Computed values

RPBE//rev-vdW-DF2 run on CCHC/Ni(111) adsorption system (remark: the same calculation in rev-vdW-DF2 missed its lab check) finished: formation energy (reference species: CH₄(g), H₂(g)) = 5.37 eV
ωB97M-V//ωB97X-D3(BJ) run on gas-phase dissociative electron attachment e⁻ + BH2Me → BH2⁻ + CH3 (remark: not checked against measurements; a ground state's spin is unsure) finished: thermodynamic threshold energy at 0 K = 4.30 eV
r2SCAN-D4//ωB97X-D3(BJ) run on gas-phase electron-impact dissociative ionization BiCl₃ + e⁻ → Cl⁺ + BiCl₂ + 2e⁻ (remark: not checked against measurements) finished: thermodynamic threshold energy at 0 K = 16.16 eV
HSE06 run on interstitial N in a stack of amorphous HfO₂ between TiN(001) electrodes with 5.2 extra O per nm², distance to the outermost electrode plane 1.2 Å, interface 1, sheet density 8.6×10¹³ cm⁻² (remark: one site in one model; includes another atom's leaving its site; includes a wider rearrangement of the stack; not checked against measurements) finished: ΔEf at the gate-electrode Fermi level, N₂ molecules as reference = 1.41 eV
rev-vdW-DF2 run on Al-terminated Al₃Ta(110) with one Ta atom 4.0 Å below the surface replaced by Mg finished: Δz of Mg from the topmost clean-surface atoms (positive outward) = -3.76 angstrom, Mg displacement from the ideal lattice site = 0.21 angstrom, d_min(Mg–Al) = 2.76 angstrom, net charge on magnesium (Bader partitioning) = 1.46 e, maximum relaxation distance of any host atom = 0.28 angstrom
LC-ωPBE-D3(BJ)/SMD//B3LYP-D4 run on the aqueous cleavage of the Sc-O bond of Sc(OH)2(H2O)-OSc(OH)2(H2O) (a cluster model of Sc2O3) by F⁻, 3 further explicit waters, etchant at 1 mol/L, a path on which the metal first binds the new group (remark: this method missed its lab check; the metal has fewer neighbors than in many solids, so may react far more easily than its film; the metal may hold too few waters; ωB97M-V's barriers on metals are below measured ones; forms with a further bridge, which can be much lower, were left out) finished: largest free energy barrier at 25 °C measured from the reactants or any preceding minimum = 45.9 kJ mol⁻¹, log10 k (Eyring, per bond, k in s⁻¹, 25 °C, 1 M etchant) = 4.8
ωB97M-V//ωB97X-D3(BJ) run on RuCl₂(CO)₂ + NH₃ → RuH(NH₂)Cl₂(CO)₂ (gas phase, oxidative addition) (remark: this method missed its lab check on activation energies) finished: enthalpy of activation at 298 K (singlet pathway, from separated reactants) = 78.6 kJ mol⁻¹
r2SCAN on r2SCAN+rVV10 geometries run on clean (111) surface of copper, C atom (bonded to 2 H, C and Ga; one of 3 alike) of intact adsorbed GaEt3, θ = 1.14 nm⁻² finished: ground-state QTAIM charge of C = -0.38 e, final-state partial charge on C from Bader analysis, including the charge of the core hole = -1.16 e, extra electrons in the adsorbate's Bader volumes with the core hole relative to the ground state (overestimate of charge transfer) = 0.51, spread of initial-state C 1s binding-energy shifts over like sites (maximum minus minimum) = 0.08 eV
rev-vdW-DF2//r2SCAN+rVV10 run on clean Si(001)-(2×1) with one Ge substituted at the closest like top-layer site that is not bonded to the reaction site, reaction PH3(g) → PH2* + H* (dissociative adsorption) at the two atoms of one dimer (bare Si and bare Si), slab model with a 2.36 nm² lateral cell (remark: not checked against measurements) finished: reaction energy from separated reactants to product = -2.12 eV
LAK + Boltzmann transport with a constant mean free path run on B2 PdBe, cell and coordinates from the r²SCAN meta-GGA (remark: the same calculation in r2SCAN missed its lab check; the lattice has imaginary phonons at 295 K in one or more functionals; the mean Hall coefficient's sign depends on the scattering that is assumed) finished: ordinary low-field Hall coefficient RH at 295 K (negative for electrons) = -0.762 ×10⁻¹⁰ m³/C
rev-vdW-DF2 run on α-cristobalite SiO2(101) with 4.9 single silanols per nm², band of the O-H stretch of OH bonded to Hf (the 2nd highest in wavenumber of 3 such; one mode per cell) at the reacting site before the step Hf-O-H* + ZrCl4 → Hf-O-ZrCl3* + HCl (earlier: HfCl4 binds at O-H and loses Cl as HCl, then H2O replaces the grafted group's Cl with OH, releasing HCl (three times)), 1.6 nm² cell (remark: not checked against measurements) finished: IR band intensity per simulation cell (electric field along the surface normal) = 0.6 km/mol
HISS run on interstitial H near the interface of amorphous ZrO2 on amorphous Al2O3, 5.8 Å into the amorphous ZrO2 from interface 2, bonded to 1 O at charge +1, bonded to 2 Zr at charge -1 (remark: one site in one model; the H stays a proton, with its electrons on the stack's own atoms; the same calculation in HSE06 missed its lab check) finished: Hubbard U of the defect level, U_eff, with q = 0 as the middle charge state = -1.27 eV
r2SCAN+rVV10 run on Ga-doped monoclinic Hf₀.₅Zr₀.₅O₂ (P21/c) with Ga on 6.25% of cation sites and charge-compensating vacancies on 1.56% of O sites, Hf₁₅Zr₁₅Ga₂O₆₃ SQS supercell, one configuration, matched to the polar phase's (111) plane at +3% biaxial strain, own lowest-energy orientation finished: V/N_cation = 33.81 Å³, σ∥ (mean in-plane stress, tensile positive) = 0.2 GPa
r2SCAN run on Ga1 In1 O4 Zn1 (P2/m), scandium-for-gallium substitution, Ga and Zn ordered in rows, charge 0, atom: O with 1 Ga at 1.87 Å, 2 Zn at 1.97 to 2.33 Å and 1 Sc at 2.01 Å, 2.0 Å from the defect finished: O Bader charge q (ground state) = -1.32 e, change in O Bader charge relative to the perfect crystal = -0.02 e
rev-vdW-DF2//r2SCAN+rVV10 run on Si(OEt)4 adsorbed on fluorinated monoclinic ZrO2(-111), with 18.0 F per nm², coverage 0.75 per nm², intact (remark: not checked against measurements; the surface is metastable, as it has a lower form; a bond of the surface opens) finished: energy of adsorption, negative when adsorption is favorable = -1.77 eV
PBEsol + Boltzmann transport with a constant mean free path run on P1 Ru1 Sc1 (P6̄2m), cell and coordinates from the r²SCAN meta-GGA (remark: the same calculation in r2SCAN missed its lab check; so anisotropic that a polycrystal's value can lie far from the mean) finished: initial slope dρ_H/dB of the ordinary Hall resistivity for B ∥ a at 295 K (negative if electron-like) = -1.73 ×10⁻¹⁰ m³/C, weak-field ordinary Hall constant at 295 K for a c-axis field (positive if hole-like) = 48.8 ×10⁻¹⁰ m³/C, ordinary Hall coefficient R0 in the weak-field limit at 295 K, averaged over directions (negative for electron-like carriers) = 15.1 ×10⁻¹⁰ m³/C